transition-state theory on optB88-vdW//r2SCAN+rVV10 run on bare TiN(100), reaction MoO2(acac)2 → MoO2(acac)* + acac* (MoO2(acac)2 = bis(acetylacetonato)dioxomolybdenum), 1.78 nm² cell, gas at 10 Pa (remark: r2SCAN+rVV10 missed its lab check on sticking probabilities; a higher saddle may lie on the way; crowded by its periodic images; the adsorbed molecule has a nearly broken bond; the product can fall back, so it assumes a further step that takes 1 s; the saddle may be that of another motion) finished: log10 of the net rate per site in s⁻¹, ignoring competing reactions (150 °C) = -5.5, log10 of the net rate per site in s⁻¹, ignoring competing reactions (250 °C) = -4.4, log10 of the net rate per site in s⁻¹, ignoring competing reactions (350 °C) = -3.6, log10 of the net rate per site in s⁻¹, ignoring competing reactions (450 °C) = -3.0
transition-state theory on ωB97M-V//r2SCAN+rVV10 run on non-crystalline SiO2 with 4.1 surface OH groups per square nanometer, reaction OH* + Si(OH)(OtBu)3 → C12H27O4Si* + H2O (Si(OH)(OtBu)3 = tris(tert-butoxy)(hydroxy)silane) at a full inhibitor layer of (dimethylamino)trimethylsilane (bound by SiMe3(NMe2) + H* → SiC3H9* + C2H7N; 2.8 per nm²), supercell area 1.45 nm², p_gas = 10 Pa (remark: not checked against measurements; one patch of a glass that a learned potential made; the slab has a lower form; with estimated vibrations) finished: log10 of the net rate per site in s⁻¹, ignoring competing reactions (150 °C) = -24.5, log10 of the net rate per site in s⁻¹, ignoring competing reactions (250 °C) = -20.4, log10 of the net rate per site in s⁻¹, ignoring competing reactions (350 °C) = -17.6
transition-state theory on rev-vdW-DF2//r2SCAN+rVV10 run on clean (111) surface of copper, reaction Ru(tmm)(CO)3 → Ru(tmm)(CO)2* + CO* (Ru(tmm)(CO)3 = tricarbonyl(trimethylenemethane)ruthenium) at a full inhibitor layer of 1,3-dimethylimidazol-2-ylidene (bound by IMe → C5H7N2* + ½ H2; 3.4 per nm²), supercell area 1.48 nm², p_gas = 10 Pa (remark: not checked against measurements; an unconfirmed saddle; with estimated vibrations) finished: log10 of the net rate per site in s⁻¹, ignoring competing reactions (150 °C) = -17.7, log10 of the net rate per site in s⁻¹, ignoring competing reactions (250 °C) = -14.6
transition-state theory on optB88-vdW//r2SCAN+rVV10 run on clean (0001) surface of ruthenium, reaction HfCp2Me2 → C12H15Hf* + H* (by C-H scission; HfCp2Me2 = bis(cyclopentadienyl)dimethylhafnium) at a full inhibitor layer of acetylacetone (enol) (bound by Hacac → C5H7O2* + ½ H2; 2.5 per nm²), supercell area 1.57 nm², p_gas = 10 Pa (remark: not checked against measurements; assumes that the H is carried off; the inhibitors move aside, over an unknown barrier; with estimated vibrations) finished: log10 of the net rate per site in s⁻¹, ignoring competing reactions (150 °C) = -9.1, log10 of the net rate per site in s⁻¹, ignoring competing reactions (250 °C) = -8.1, log10 of the net rate per site in s⁻¹, ignoring competing reactions (350 °C) = -7.3
transition-state theory on optB88-vdW//r2SCAN+rVV10 run on bare amorphous HfO2, reaction Mo(CO)6 → MoC6O6* (in which its C bonds to the surface's O), 1.19 nm² cell, gas at 10 Pa (remark: r2SCAN+rVV10 missed its lab check on sticking probabilities; one patch of a glass that a learned potential made; the product can fall back, so it assumes a further step that takes 1 s) finished: log10 of the net rate per site in s⁻¹, ignoring competing reactions (150 °C) = -2.7, log10 of the net rate per site in s⁻¹, ignoring competing reactions (250 °C) = -5.1, log10 of the net rate per site in s⁻¹, ignoring competing reactions (350 °C) = -6.6, log10 of the net rate per site in s⁻¹, ignoring competing reactions (450 °C) = -7.7
transition-state theory on optB88-vdW//r2SCAN+rVV10 run on clean (110) surface of tungsten, reaction Hf(NMe2)4 → Hf(NMe2)3* + NMe2* (Hf(NMe2)4 = tetrakis(dimethylamido)hafnium) at a full inhibitor layer of (dimethylamino)dimethyl(3,3,3-trifluoropropyl)silane (bound by SiMe2(C2H4CF3)(NMe2) → SiC6H13NF3* + CH3*; 1.3 per nm²), supercell area 1.48 nm², p_gas = 10 Pa (remark: not checked against measurements; an unconfirmed saddle; the inhibitors move aside, over an unknown barrier; the product can fall back, so it assumes a further step that takes 1 s; with estimated vibrations) finished: log10 of the net rate per site in s⁻¹, ignoring competing reactions (150 °C) = -11.7, log10 of the net rate per site in s⁻¹, ignoring competing reactions (250 °C) = -12.9, log10 of the net rate per site in s⁻¹, ignoring competing reactions (350 °C) = -14.0